Simulation summary

Q: What does PET-MAD-S 1.6 (machine-learned potential) give for zinc on the aluminum site (Zn_Al) in GaAlCO (space group P3m1, #156) (sublattice concentration 1/9)?
A: The substitution energy is 0.58 eV.